First-principles data

Formula; Case; Method; Remark; Result
reaction Cu(Me-amd)* + H* → Cu* + HMe-amd* on Al-terminated θ-CuAl2(001) precovered with 16.4 H per nm²; 1.46 nm² cell, HMe-amd: N,N'-dimethylacetamidine, Me-amd: N,N'-dimethylacetamidinate; harmonic transition-state theory on r2SCAN+rVV10//rev-vdW-DF2; "the same calculation in rev-vdW-DF2 missed its lab check on clean surfaces' barriers; the surface itself rearranges; the layer rearranges into a higher form than its reference, and a lower one may exist; an adsorbed state may be short-lived; it may split as it lands; the barrier may be too high, as the path starts above the reactants' lowest state; the search may have missed a lower arrangement of the layer; may include a further rebuilding of the surface; a lower path, on which other bonds change too, may exist; the barrier may be too low, as DFT didn't follow the whole path; DFT didn't follow the whole path; may be too fast, as any rise to the separated fragments isn't counted"; "log10 of the forward rate constant in s⁻¹ (200 °C, per site at unit coverages) -11.2; log10 of the forward rate constant in s⁻¹ (300 °C, per site at unit coverages) -6.9; log10 of the forward rate constant in s⁻¹ (400 °C, per site at unit coverages) -3.9"
MoBr2* → MoBr* + Br* on the Mo/Si-terminated (110) surface of tetragonal MoSi2; -; harmonic transition-state theory on r2SCAN+rVV10//rev-vdW-DF2; the same calculation in rev-vdW-DF2 missed its lab check on barriers; "log10 of the forward rate constant in s⁻¹ (200 °C) 0.8; log10 of the forward rate constant in s⁻¹ (300 °C) 3.0; log10 of the forward rate constant in s⁻¹ (400 °C) 4.5; log10 of the backward rate constant in s⁻¹ (300 °C, per site at unit coverages) 8.8"
dissociation of adsorbed SiH3Cl into adsorbed SiH2Cl and H on CO-precovered Co/Si-terminated CoSi(100) (3.4 CO/nm²); in-plane cell area 1.17 nm²; harmonic transition-state theory on r2SCAN+rVV10//rev-vdW-DF2; "the same calculation in rev-vdW-DF2 missed its lab check on clean surfaces' barriers; it may split as it lands; the slab's lower magnetic state isn't used"; "log10 of the forward rate constant in s⁻¹ (200 °C) 10.1; log10 of the forward rate constant in s⁻¹ (300 °C) 10.7; log10 of the forward rate constant in s⁻¹ (400 °C) 11.1"
step in which adsorbed Ir(CH2CHCH2)2 and adsorbed H react to give adsorbed Ir(CH2CHCH2) and adsorbed CH3CHCH2 on Ir(100); -; harmonic transition-state theory on optB88-vdW//rev-vdW-DF2; "the same calculation in rev-vdW-DF2 missed its lab check on barriers; only an estimate, as no saddle converged"; "log10 of the forward rate constant in s⁻¹ (200 °C, per site at unit coverages) -2.0; log10 of the forward rate constant in s⁻¹ (300 °C, per site at unit coverages) 0.7; log10 of the forward rate constant in s⁻¹ (400 °C, per site at unit coverages) 2.5; log10 of the backward rate constant in s⁻¹ (300 °C, per site at unit coverages) 3.4"
dissociation of adsorbed Mo(cyclo[C(CHCH3)CHCHCHCHCH]) into Mo* and cyclo[C(CHCH3)CHCHCHCHCH]* on Mo(110); -; harmonic transition-state theory on optB88-vdW//rev-vdW-DF2; "the same calculation in rev-vdW-DF2 missed its lab check on barriers; an adsorbate's ring lies on the surface, and has nearly left its metal; close to its periodic image, so may depend on the cell's size"; "log10 of the forward rate constant in s⁻¹ (200 °C) 8.0; log10 of the forward rate constant in s⁻¹ (300 °C) 8.9; log10 of the forward rate constant in s⁻¹ (400 °C) 9.6"
CHCCHCHCCH* → CHCCHCHCC* + H* on Rh(100); -; harmonic transition-state theory on rev-vdW-DF2; this method missed its lab check on barriers; "log10 of the forward rate constant in s⁻¹ (200 °C) 6.4; log10 of the forward rate constant in s⁻¹ (300 °C) 7.7; log10 of the forward rate constant in s⁻¹ (400 °C) 8.5; log10 of the backward rate constant in s⁻¹ (300 °C, per site at unit coverages) 6.9; log10 of the reaction probability per collision from the gas (300 °C) 0.0"
C2H2(a) → CHC(a) + H(a) on the Al-terminated (10-11) face of Ni2Al3; -; harmonic transition-state theory on r2SCAN+rVV10//rev-vdW-DF2; the same calculation in rev-vdW-DF2 missed its lab check on barriers; "log10 of the forward rate constant in s⁻¹ (200 °C) -2.5; log10 of the forward rate constant in s⁻¹ (300 °C) 0.3; log10 of the forward rate constant in s⁻¹ (400 °C) 2.2; log10 of the backward rate constant in s⁻¹ (300 °C, per site at unit coverages) 4.4; log10 of the reaction probability per collision from the gas (300 °C) 0.0"
the reaction AlClI* → AlI* + Cl* on Al-terminated NiAl(100); -; harmonic transition-state theory on RPBE//rev-vdW-DF2; -; "log10 of the forward rate constant in s⁻¹ (200 °C) 10.3; log10 of the forward rate constant in s⁻¹ (300 °C) 10.7; log10 of the forward rate constant in s⁻¹ (400 °C) 10.9; log10 of the backward rate constant in s⁻¹ (300 °C, per site at unit coverages) 5.9"
reaction HfH(cyclo[CCHCHCHCH])CpCl* → HfH(cyclo[CCHCHCHCH])Cl* + (Cp)* on Hf/N-terminated HfN(100); -; harmonic transition-state theory on rev-vdW-DF2; "this method missed its lab check on barriers; the barrier may be far too high, as the path may not begin at the reactant's lowest pose; the saddle is mainly another motion than the bond's breaking"; "log10 of the forward rate constant in s⁻¹ (200 °C) 3.5; log10 of the forward rate constant in s⁻¹ (300 °C) 5.0; log10 of the forward rate constant in s⁻¹ (400 °C) 6.1; log10 of the backward rate constant in s⁻¹ (300 °C, per site at unit coverages) 3.8"
the reaction CF3C(O)CHC(CF)O* → CF2C(O)CHC(CF)O* + F* on Al/Cu-terminated η2-CuAl(001) (axes b < c < a); -; harmonic transition-state theory on rev-vdW-DF2; this method missed its lab check on barriers; "log10 of the forward rate constant in s⁻¹ (200 °C) 10.1; log10 of the forward rate constant in s⁻¹ (300 °C) 10.5; log10 of the forward rate constant in s⁻¹ (400 °C) 10.8; log10 of the backward rate constant in s⁻¹ (300 °C, per site at unit coverages) -3.3"
dissociation of adsorbed HCOOH into adsorbed HCOO and H on O-precovered Ru(0001) (9.8 O atoms per nm²); in-plane cell area 1.02 nm²; harmonic transition-state theory on rev-vdW-DF2; this method missed its lab check on clean surfaces' barriers; "log10 of the forward rate constant in s⁻¹ (200 °C) 6.5; log10 of the forward rate constant in s⁻¹ (300 °C) 7.5; log10 of the forward rate constant in s⁻¹ (400 °C) 8.2; log10 of the backward rate constant in s⁻¹ (300 °C, per site at unit coverages) 4.4"
reaction TiCpCl3* → TiCl3* + (Cp)* on Al-terminated Al3Ti(110) precovered with 17.1 Al per nm²; in-plane cell area 1.4 nm²; harmonic transition-state theory on rev-vdW-DF2; "this method missed its lab check on clean surfaces' barriers; the barrier may be too high, as the path starts above the reactants' lowest state; DFT didn't follow the whole path; may be too fast, as any rise to the separated fragments isn't counted"; "log10 of the forward rate constant in s⁻¹ (200 °C) -0.5; log10 of the forward rate constant in s⁻¹ (300 °C) 1.9; log10 of the forward rate constant in s⁻¹ (400 °C) 3.6; log10 of the reaction probability per collision from the gas (300 °C) -8.5"
the reaction Al(CH3CH(CH2)CH3)(EtCp)* → Al(EtCp)* + CH3CH(CH2)CH3* on Al/Ru-terminated RuAl(110); -; harmonic transition-state theory on RPBE//rev-vdW-DF2; an adsorbate's ring lies on the surface, and has nearly left its metal; "log10 of the forward rate constant in s⁻¹ (200 °C) 5.4; log10 of the forward rate constant in s⁻¹ (300 °C) 6.6; log10 of the forward rate constant in s⁻¹ (400 °C) 7.4"
Al–F bond cleavage in surface-bound Al(N(CH3)2)2F, giving adsorbed Al(N(CH3)2)2 and adsorbed F, on Al-terminated D023 ZrAl3(110); -; harmonic transition-state theory on rev-vdW-DF2; this method missed its lab check on barriers; "log10 of the forward rate constant in s⁻¹ (200 °C) 7.3; log10 of the forward rate constant in s⁻¹ (300 °C) 8.3; log10 of the forward rate constant in s⁻¹ (400 °C) 9.1; log10 of the backward rate constant in s⁻¹ (300 °C, per site at unit coverages) 10.3; log10 of the reaction probability per collision from the gas (300 °C) 0.0"
reaction SiH3CH3* → SiH2CH3* + H* on Si-terminated tetragonal WSi2(112) precovered with 4.8 CH3 per nm²; in-plane cell area 1.24 nm²; harmonic transition-state theory on optB88-vdW//rev-vdW-DF2; "the same calculation in rev-vdW-DF2 missed its lab check on clean surfaces' barriers; the surface itself rearranges; the layer rearranges into a higher form than its reference, and a lower one may exist; the barrier may be too low, as DFT didn't follow the whole path; DFT didn't follow the whole path"; "log10 of the forward rate constant in s⁻¹ (200 °C) 2.4; log10 of the forward rate constant in s⁻¹ (300 °C) 3.9; log10 of the forward rate constant in s⁻¹ (400 °C) 5.0; log10 of the backward rate constant in s⁻¹ (300 °C, per site at unit coverages) 4.0; log10 of the reaction probability per collision from the gas (300 °C, if the layer doesn't block it) -8.7"
the reaction Mo(NH3)I3* → MoI3* + NH3* on Mo/N-terminated β-Mo2N(001); -; harmonic transition-state theory on rev-vdW-DF2; "this method missed its lab check on barriers; close to its periodic image, so may depend on the cell's size; no saddle, as the path falls straight to the products; further bonds break past the saddle"; "log10 of the forward rate constant in s⁻¹ (200 °C) 11.3; log10 of the forward rate constant in s⁻¹ (300 °C) 11.6; log10 of the forward rate constant in s⁻¹ (400 °C) 11.8"
surface step Si3H8* + Cl* → SiH3SiH2SiH2* + HCl* on the Si/Ti-terminated (131) surface of C54 TiSi2, indexed with a < b < c; -; harmonic transition-state theory on rev-vdW-DF2; "this method missed its lab check on barriers; close to its periodic image, so may depend on the cell's size; a reactant or product has no intact minimum"; "log10 of the forward rate constant in s⁻¹ (200 °C, per site at unit coverages) -9.2; log10 of the forward rate constant in s⁻¹ (300 °C, per site at unit coverages) -5.4; log10 of the forward rate constant in s⁻¹ (400 °C, per site at unit coverages) -2.6"
reaction Ni(tmeda)Cl2* → NiCl2* + tmeda* on Ni/Si-terminated NiSi(111) precovered with 2.6 H per nm²; 1.54 nm² cell, tmeda: tetramethylethylenediamine; harmonic transition-state theory on r2SCAN+rVV10//rev-vdW-DF2; "the same calculation in rev-vdW-DF2 missed its lab check on clean surfaces' barriers; an adsorbed state may be short-lived; the path may rise further; only an estimate, as no saddle converged; may be too fast, as any rise to the separated fragments isn't counted; may be bound too weakly, as this method favours another spin"; "log10 of the forward rate constant in s⁻¹ (200 °C) 8.7; log10 of the forward rate constant in s⁻¹ (300 °C) 9.3; log10 of the forward rate constant in s⁻¹ (400 °C) 9.8"
ScI3(ad) → ScI2(ad) + I(ad) on Al/Sc-terminated Al3Sc(111) precovered with 10.3 × 10¹⁴ H atoms/cm²; in-plane cell area 1.16 nm²; harmonic transition-state theory on optB88-vdW//rev-vdW-DF2; "the same calculation in rev-vdW-DF2 missed its lab check on clean surfaces' barriers; the barrier may be too high, as the path starts above the reactants' lowest state; the saddle has no imaginary mode on a rigid slab; may be too fast, as any rise to the separated fragments isn't counted"; "log10 of the forward rate constant in s⁻¹ (200 °C) 3.5; log10 of the forward rate constant in s⁻¹ (300 °C) 5.0; log10 of the forward rate constant in s⁻¹ (400 °C) 6.1; log10 of the reaction probability per collision from the gas (300 °C, if the layer doesn't block it) 0.0"
the reaction Ni(PF3)* → Ni* + PF3* on Ni-terminated δ-Ni2Si(100) (axes b < a < c) precovered with 15.3 Si per nm²; 1.05 nm² cell; harmonic transition-state theory on r2SCAN+rVV10//rev-vdW-DF2; the same calculation in rev-vdW-DF2 missed its lab check on clean surfaces' barriers; "log10 of the forward rate constant in s⁻¹ (200 °C) 1.1; log10 of the forward rate constant in s⁻¹ (300 °C) 3.3; log10 of the forward rate constant in s⁻¹ (400 °C) 4.9; log10 of the backward rate constant in s⁻¹ (300 °C, per site at unit coverages) 10.3"
CH2N* → HCN* + H* on Pt(111); -; harmonic transition-state theory on r2SCAN+rVV10//rev-vdW-DF2; the same calculation in rev-vdW-DF2 missed its lab check on barriers; "log10 of the forward rate constant in s⁻¹ (200 °C) 2.1; log10 of the forward rate constant in s⁻¹ (300 °C) 4.1; log10 of the forward rate constant in s⁻¹ (400 °C) 5.5; log10 of the backward rate constant in s⁻¹ (300 °C, per site at unit coverages) 3.9"
dissociation of adsorbed IrCl(CO)3 into adsorbed IrCl(CO)2 and CO on the Al/Ir-terminated IrAl(110) surface bearing 2.0 CH3CH(CH2)CH3 per nm²; in-plane cell area 1.02 nm²; harmonic transition-state theory on RPBE//rev-vdW-DF2; "a bond is so stretched that an adsorbate may be little more than its pieces; an adsorbed state may be short-lived; it may split as it lands; may be too fast, as any rise to the separated fragments isn't counted; further bonds break past the saddle"; "log10 of the forward rate constant in s⁻¹ (200 °C) 8.5; log10 of the forward rate constant in s⁻¹ (300 °C) 9.3; log10 of the forward rate constant in s⁻¹ (400 °C) 9.9"
elementary step NbCl5* → NbCl4* + Cl* on NbSi2(10-12) (Si termination) with CH3 pre-adsorbed at 6.5 per nm²; in-plane cell area 1.53 nm²; harmonic transition-state theory on optB88-vdW//rev-vdW-DF2; "the same calculation in rev-vdW-DF2 missed its lab check on clean surfaces' barriers; the surface itself rearranges; includes a transfer of charge that depends on the cell, and is probably overstated; the layer rearranges into a higher form than its reference, and a lower one may exist; may include a further rebuilding of the surface; getting through the layer probably has a higher barrier; may be too fast, as any rise to the separated fragments isn't counted"; "log10 of the forward rate constant in s⁻¹ (200 °C) -3.7; log10 of the forward rate constant in s⁻¹ (300 °C) -1.3; log10 of the forward rate constant in s⁻¹ (400 °C) 0.3"
the reaction Sc(MeCp)2* → Sc(MeCp)* + (MeCp)* on Sc/Si-terminated ScSi(010) (axes c < a < b); -; harmonic transition-state theory on optB88-vdW//rev-vdW-DF2; "the same calculation in rev-vdW-DF2 missed its lab check on barriers; a much lower path may exist; DFT didn't follow the whole path"; "log10 of the forward rate constant in s⁻¹ (200 °C) -2.0; log10 of the forward rate constant in s⁻¹ (300 °C) 0.6; log10 of the forward rate constant in s⁻¹ (400 °C) 2.5; log10 of the backward rate constant in s⁻¹ (300 °C, per site at unit coverages) 7.2"
dissociation of adsorbed ZrBr into adsorbed Zr and Br on Si-terminated ZrSi2(021), lattice axes ordered c < a < b; -; harmonic transition-state theory on r2SCAN+rVV10//rev-vdW-DF2; the same calculation in rev-vdW-DF2 missed its lab check on barriers; "log10 of the forward rate constant in s⁻¹ (200 °C) -1.1; log10 of the forward rate constant in s⁻¹ (300 °C) 1.2; log10 of the forward rate constant in s⁻¹ (400 °C) 2.9; log10 of the backward rate constant in s⁻¹ (300 °C, per site at unit coverages) 6.8"
the reaction Co(acac)2* + H* → Co(acac)* + Hacac* on Si-terminated CoSi2(111) precovered with 8.1 H per nm²; 1.49 nm² cell, Hacac: acetylacetone (enol), acac: acetylacetonate; harmonic transition-state theory on r2SCAN+rVV10//rev-vdW-DF2; "the same calculation in rev-vdW-DF2 missed its lab check on clean surfaces' barriers; the layer has a lower arrangement that the search missed; the barrier may be too high, as the path starts above the reactants' lowest state; DFT didn't follow the whole path; may be too fast, as any rise to the separated fragments isn't counted"; "log10 of the forward rate constant in s⁻¹ (200 °C, per site at unit coverages) 1.5; log10 of the forward rate constant in s⁻¹ (300 °C, per site at unit coverages) 3.8; log10 of the forward rate constant in s⁻¹ (400 °C, per site at unit coverages) 5.4"
reaction Co(CH3CH(CH2)CH3)(tmeda)Cl* → Co(CH3C(CH2)CH3)(tmeda)Cl* + H* on Al/Co-terminated CoAl(110); tmeda: tetramethylethylenediamine; harmonic transition-state theory on rev-vdW-DF2; "this method missed its lab check on barriers; a bond is so stretched that an adsorbate may be little more than its pieces; the barrier may be far too high, as the path may not begin at the reactant's lowest pose"; "log10 of the forward rate constant in s⁻¹ (200 °C) 6.2; log10 of the forward rate constant in s⁻¹ (300 °C) 7.4; log10 of the forward rate constant in s⁻¹ (400 °C) 8.3; log10 of the backward rate constant in s⁻¹ (300 °C, per site at unit coverages) 4.9"
the reaction Rh(cyclo[CCHCHCHCH])(CO)2* → Rh(CO)2* + cyclo[CCHCHCHCH]* on Al/Rh-terminated RhAl(110); -; harmonic transition-state theory on rev-vdW-DF2; "this method missed its lab check on barriers; an adsorbate's ring lies on the surface, and has nearly left its metal; the barrier may be too low, as DFT didn't follow the whole path"; "log10 of the forward rate constant in s⁻¹ (200 °C) 0.6; log10 of the forward rate constant in s⁻¹ (300 °C) 2.9; log10 of the forward rate constant in s⁻¹ (400 °C) 4.6"
reaction TiCpCl3* + H* → TiCpCl2* + HCl* on Si/Ti-terminated Ti5Si3(0001); -; harmonic transition-state theory on rev-vdW-DF2; "this method missed its lab check on barriers; the program warned about an electronic state; the path's real top is probably higher; only an estimate, as no saddle converged"; "log10 of the forward rate constant in s⁻¹ (200 °C, per site at unit coverages) -4.1; log10 of the forward rate constant in s⁻¹ (300 °C, per site at unit coverages) -0.9; log10 of the forward rate constant in s⁻¹ (400 °C, per site at unit coverages) 1.3"
H loss from SiH2F* to give SiHF* and H* on the Si-terminated (210) facet of HfSi (axis convention b < c < a); -; harmonic transition-state theory on r2SCAN+rVV10//rev-vdW-DF2; the same calculation in rev-vdW-DF2 missed its lab check on barriers; "log10 of the forward rate constant in s⁻¹ (200 °C) 10.5; log10 of the forward rate constant in s⁻¹ (300 °C) 11.0; log10 of the forward rate constant in s⁻¹ (400 °C) 11.3; log10 of the backward rate constant in s⁻¹ (300 °C, per site at unit coverages) 12.1"
Langmuir–Hinshelwood reaction of Ta(CH3O)3(NH2)* with H* yielding Ta(CH3O)2(NH2)* and CH3OH* on N-terminated epsilon-TaN(10-11); -; harmonic transition-state theory on rev-vdW-DF2; "this method missed its lab check on barriers; a much lower path may exist; only an estimate, as no saddle converged"; "log10 of the forward rate constant in s⁻¹ (200 °C, per site at unit coverages) -7.7; log10 of the forward rate constant in s⁻¹ (300 °C, per site at unit coverages) -3.6; log10 of the forward rate constant in s⁻¹ (400 °C, per site at unit coverages) -0.8; log10 of the backward rate constant in s⁻¹ (300 °C, per site at unit coverages) 9.6"